Simulation summary

- K2MoCl4 [No. 139]: r2SCAN+rVV10 crystal density 2.68 g cm⁻³, ΔE vs. competing phases 40 meV per atom, cohesive energy 3.67 eV per atom